{"compound": "unsupported (111) nanosheet comprising 5 cationic layers of orthorhombic Pbcn-ZrO2", "system": "indexed on a 5.0 × 5.6 × 5.2 Å cell, with 2 × (O replaced by NH) on each face per 48 Å² cell", "method": "one-shot HSE06 on r²SCAN+rVV10 orbitals and geometries", "remark": "not checked against measurements; the Pbcn crystal isn't quite a minimum; the bare film is only metastable; it may have no barrier to the lower form; sensitive to the arrangement of H; only metastable", "change in ionization potential relative to the bare film (from the bulk VBM, averaged over both surfaces) [eV]": -0.59}
{"compound": "a free-standing (010) film of 6 cation layers cut from antipolar orthorhombic (Pbca) HfO2", "system": "indexed on a 10.0 × 5.2 × 5.0 Å cell, with 2 × (O replaced by NH) on each face per 50 Å² cell", "method": "r²SCAN+rVV10", "remark": "not checked against measurements; the bare film is only metastable; sensitive to the arrangement of H", "change in ionization potential relative to the bare film (from the bulk VBM, averaged over both surfaces) [eV]": -1.34}